Computed values

bare tungsten(110), reaction [C4H9S]* + Mo(NtBu)2(NMe2)2 → NMe2* + [C4H9S]Mo(NtBu)2(NMe2) (Mo(NtBu)2(NMe2)2 = bis(tert-butylimido)bis(dimethylamido)molybdenum) at a full inhibitor layer of butanethiol (bound by BuSH → C4H9S* + ½ H2; 6.1 per nm²), 10 Pa gas pressure, 1.48 nm² cell | transition-state theory on optB88-vdW//r²SCAN+rVV10 (remark: not checked against measurements; an inhibitor lifts off the surface, over an unknown barrier; from a constrained structure, not a true saddle; the final products' energy is unknown; with estimated vibrations) | log10 of the net turnover frequency in s⁻¹ at 150 °C, neglecting competing reactions -97.0 | log10 of the net turnover frequency in s⁻¹ at 250 °C, neglecting competing reactions -79.7 | log10 of the net turnover frequency in s⁻¹ at 350 °C, neglecting competing reactions -67.9
amorphous SiO2 with 4.1 OH per nm², reaction [C2H3O2]* + CoCp(CO)2 → [C2H3O2]Co(C5H5)(CO)* + CO (CoCp(CO)2 = dicarbonyl(cyclopentadienyl)cobalt) at a full inhibitor layer of acetic acid (bound by AcOH + OH* → C2H3O2* + H2O; 3.4 per nm²), 1.45 nm² cell, gas at 10 Pa | transition-state theory on HSE06-D3(BJ)//r²SCAN+rVV10 (remark: not checked against measurements; an unconfirmed saddle; its electronic state is in doubt; one patch of a glass that a learned potential made; the slab has a lower form; with estimated vibrations) | Arrhenius activation energy at 250 °C, relative to the adsorbed state 1.73 eV | log10 of the rate constant from the adsorbed state in s⁻¹ at 250 °C -3.9 | log10 of the reverse rate constant in s⁻¹ at 250 °C 12.3 | log10 of the reaction probability at 250 °C -15.8